We ran rev-vdW-DF2//r2SCAN+rVV10 on the removal of one surface atom as Cu(g) on Cu(110) + 11.2 H/nm² (adsorbed on the bare surface) (surface area of 0.72 nm² per cell) (remark: not checked against measurements; an upper bound) and found that its lowest removal energy found among the sites, with any ligands supplied by the surface is 4.02 eV.
When a free-standing 1.26 nm thick (100) film of NiSi2 (space group Fm-3m) (9 atomic layers, both faces Si-terminated, 300 K, current along [011], by projection on atomic spheres) is calculated with r²SCAN, the ballistic conductance projected onto layer 1 from the top (Si), normalised to the total is 16.9 %, the ballistic conductance projected onto layer 2 from the top (Ni), normalised to the total is 14.7 %, the ballistic conductance projected onto layer 3 from the top (Si), normalised to the total is 5.4 %, the ballistic conductance projected onto layer 4 from the top (Ni), normalised to the total is 10.2 % and the ballistic conductance projected onto layer 5 from the top (Si), normalised to the total is 5.7 %.